1. yttrium scandium oxide Y$_7$ScO$_4$ (space group C2, #5): MACE-MPA-0 (machine-learned potential) bulk modulus 84 GPa
2. intermetallic TiTaGaAl (space group Pmmm, #47): MACE-MPA-0 (machine-learned potential) bulk modulus 145 GPa
3. intermetallic ZrGa$_2$Al (space group I$\bar{4}$m2, #119): SevenNet-l3i5 (machine-learned potential) bulk modulus 110 GPa
4. strontium lanthanum niobium oxide Sr$_2$LaNbO$_6$ (space group C2/m, #12): MACE-MPA-0+D3(BJ) (machine-learned potential) bulk modulus 125 GPa
5. intermetallic Ti$_5$Ta (space group P$\bar{1}$, #2): SevenNet-l3i5 (machine-learned potential) bulk modulus 112 GPa
6. calcium yttrium silver selenide Ca$_2$YAgSe$_4$ (space group P2/m, #10): GGA-PBEsol bulk modulus 60 GPa
7. intermetallic SrGa$_2$Bi (space group P4/mmm, #123): HSE06 hybrid DFT bulk modulus 36 GPa
8. intermetallic TaPt$_2$ (space group Immm, #71): PET-MAD-S 1.6 (machine-learned potential) bulk modulus 219 GPa
9. intermetallic Mn$_2$Ni$_3$Ag (space group P4/mmm, #123): GGA-PBEsol bulk modulus 170 GPa
10. intermetallic TaMo$_2$Ga (space group P4/mmm, #123): HSE06 hybrid DFT bulk modulus 222 GPa
11. Rh3Ga (space group Pm-3m): DFT-LDA bulk modulus 261 GPa
12. In$_2$Te$_2$BrI (space group Cm, #8): rVV10 bulk modulus 15 GPa